DFT results

compound; space group; theory; result
rhombohedral NiTeF₂; R3̄m; r²SCAN+U+rVV10; "Bader volume averaged over Ni sites 9.5 Å^3; Bader volume averaged over Te sites 36.1 Å^3; Bader volume averaged over F sites 14.4 Å^3"
trigonal RbNiRhBr₆; P312; r²SCAN+U+rVV10; "Bader volume averaged over Rb sites 29.1 Å^3; Bader volume averaged over Ni sites 11.1 Å^3; Bader volume averaged over Rh sites 14.5 Å^3; Bader volume averaged over Br sites 33.8 Å^3"
cubic LaVF₆; Fm3̄m; r²SCAN+U; "Bader volume averaged over La sites 19.7 Å^3; Bader volume averaged over V sites 7.8 Å^3; Bader volume averaged over F sites 17.2 Å^3"
coloradoite (HgTe); -; r²SCAN+rVV10; "Bader volume averaged over Hg sites 30.0 Å^3; Bader volume averaged over Te sites 39.5 Å^3"
monoclinic RbSrMgI₅; C2/c; r²SCAN+rVV10; "Bader volume averaged over Rb sites 31.9 Å^3; Bader volume averaged over Sr sites 20.6 Å^3; Bader volume averaged over Mg sites 7.2 Å^3; Bader volume averaged over I sites 60.2 Å^3"
cubic PdAuSi; F4̄3m; DFT-r2SCAN; "Bader volume averaged over Pd sites 17.6 Å^3; Bader volume averaged over Au sites 21.0 Å^3; Bader volume averaged over Si sites 10.9 Å^3"
cubic MgPd₂Sn; Fm3̄m; DFT-r2SCAN; "Bader volume averaged over Mg sites 5.5 Å^3; Bader volume averaged over Pd sites 21.1 Å^3; Bader volume averaged over Sn sites 19.0 Å^3"
tetragonal Ca₅As₃F; I4/mcm; DFT-r2SCAN; "Bader volume averaged over Ca sites 14.6 Å^3; Bader volume averaged over As sites 42.4 Å^3; Bader volume averaged over F sites 14.9 Å^3"
orthorhombic HfPdGa₂; Pnma; DFT-r2SCAN; "Bader volume averaged over Hf sites 14.8 Å^3; Bader volume averaged over Pd sites 18.8 Å^3; Bader volume averaged over Ga sites 15.9 Å^3"
monoclinic Ba₆Ag₂S; P2₁/c; DFT-r2SCAN; "Bader volume averaged over Ba sites 42.5 Å^3; Bader volume averaged over Ag sites 58.0 Å^3; Bader volume averaged over S sites 35.3 Å^3"
PaPu4O10; I4/m; r²SCAN+U; "Bader volume averaged over Pa sites 15.0 Å^3; Bader volume averaged over Pu sites 15.6 Å^3; Bader volume averaged over O sites 12.2 Å^3"
Ra(PF6)2; P1; r²SCAN+rVV10; "Bader volume averaged over Ra sites 26.7 Å^3; Bader volume averaged over P sites 2.2 Å^3; Bader volume averaged over F sites 13.8 Å^3"